First-principles data

Compound & Case & Method & Remark & Isotropic ⁶⁹Ga hyperfine coupling a [MHz] & Axial ⁶⁹Ga hyperfine coupling b (A∥ = a + 2b) [MHz] \\
\hline
hexagonal gallium nitride & arsenic–arsenic complex (As_N–As_N), charge +1, spin 1/2, about Cs symmetry, nucleus: Ga with 3 N at 1.92 to 1.93 Å and 1 As at 2.29 Å, 2.29 Å from the atom with the most spin, mean of 2 alike & PBEsol on HSE06 geometries & the isotropic part lacks core polarization & -18.2 & -0.87 \\